Computed values

| formula | space group | case | functional | remark | result |
|---|---|---|---|---|---|
| InP(100)-(2×2), ending in P dimers with one H each | - | etch step *In + *PH2 + HF(g) → *In-F + PH3(g) (HF turning PH2 into PH3; once the site has reacted with 1 HF), 1.39 nm² cell | HSE06-D3(BJ)//r2SCAN+rVV10 | not checked against measurements; a better way to the gas may need less; its electronic state is in doubt; the product is barely a minimum | desorption energy of the volatile product 2.46 eV |
| gaseous ZnMe(NHMe) | - | name: methyl(methylamido)zinc | ωB97X-D3(BJ) | - | centre-to-ligand Zn–C distance 1.930 angstrom; Zn-N internuclear distance 1.814 angstrom; C–Zn–N interatomic angle 180 degrees |
| nickel monosilicide (NiSi) | #62 | silver diffusion by exchange with a vacancy, substitutional on the Ni site, paired with a Ni vacancy, b < a < c setting | RPBE on r2SCAN geometries | the same calculation in r2SCAN missed its lab check; an upper bound | Ea for diffusion at constant cv 2.18 eV |
| 0.5 ML O(3-fold hollow)/Mo(110)-(2×1) | - | C atom (bonded to H and 2 C) of intact adsorbed acetylacetone (enol), adsorption density 0.89 nm⁻² | PBEsol ΔSCF on r2SCAN+rVV10 geometries | its lab check passed, but had no case like this; at best metastable, as a reacted form is lower | C 1s binding energy (referenced to the Fermi level, calibrated to one measured line) 284.34 eV |
| diamond cubic Si | Fd-3m | interstitial C next to interstitial H, charge 0, C1 symmetry, local vibrational mode: the 2nd highest of 7, a bend or wag of H across its bond to C | r2SCAN meta-GGA | - | ¹²C→¹³C isotope shift of the harmonic frequency for the defect's C atom -3.2 cm^-1 |
| diamond-cubic germanium | - | complex formed by interstitial fluorine and interstitial hydrogen, at the measured lattice, charge 0, C3v symmetry, local vibrational mode: the 3rd highest of 3, a bend or wag of H across its bonds to Ge and Ge, 2-fold degenerate | HSE06 hybrid DFT | the structure may be metastable in r2SCAN | ω_harm (64-site cell, 1 k-point) 411 cm^-1 |
| reaction Mo(N(CH3)2)4(g) + 2 SiH3CH3(g) → MoSi2(s) + 2 HN(CH3)2(g) + 2 CH3NCH2(g) + 2 H2(g) + 2 CH4(g) | - | - | ωB97M(2) with measured sublimation enthalpies and rev-vdW-DF2's formation energy of the solid | the same calculation in ωB97M-V missed its lab check | 298 K reaction enthalpy -2.00 eV |
| diffusion of subsurface H toward the Al/Rh-terminated RhAl(110) surface | - | 1.3 H atoms/nm², from the most stable subsurface site within 2.15 Å of the surface to the most stable surface site | r2SCAN+rVV10 on rescaled rev-vdW-DF2 geometries | not checked against measurements | effective barrier for the overall process, ZPE not included 0.01 eV |
| bare AlN(10-10) | - | O atom (bonded to H and C, and to Al of the surface) of intact adsorbed iPrOH, coverage 1.08 per nm² | r2SCAN ΔSCF on r2SCAN+rVV10 geometries | not checked against measurements; at best metastable, as a reacted form is lower | core-level O 1s binding-energy shift (relative to O bonded to H and C in gaseous iPrOH) 0.98 eV; initial-state part of the O 1s shift (relative to O bonded to H and C in gaseous iPrOH) 2.73 eV; final-state (screening) part of the O 1s shift (relative to O bonded to H and C in gaseous iPrOH) -1.75 eV |
| zincite (zinc oxide) | - | complex formed by a vacancy on the oxygen sublattice and a vacancy on the zinc sublattice, most stable configuration of each charge state | HSE06 hybrid DFT | not checked against measurements | ΔV_rel (q = +2, EF = EV) 15.8 Å3; relaxation volume in charge state +2 with the Fermi level at the conduction band minimum 21.0 Å3; strain derivative of the defect formation energy, dE_f/dε, for biaxial tension in the (001) plane, q = +2, EF at the VBM -203 meV/%; lowest slope of formation energy vs. tensile strain among defect orientations, uniaxial stress along [100], charge +2, Fermi level at the valence band maximum -59 meV/%; formation energy change per unit tensile strain under [100] uniaxial stress, highest value over orientations, q = +2, EF at the valence band maximum -53 meV/% |
| In substituting for Sn in free-standing monolayer SnO | - | - | r2SCAN+rVV10 | not checked against measurements | neutral-defect formation energy with μ_In from solid In and μ_Sn from α-Sn 0.69 eV |
| Nb5 cluster adsorbed on monolayer WSe₂ | - | adsorption only, no surface reaction | rev-vdW-DF2 | the same calculation in r2SCAN+rVV10 missed its lab check | energy of the heaped or upright form less the flat-lying form -1.56 eV |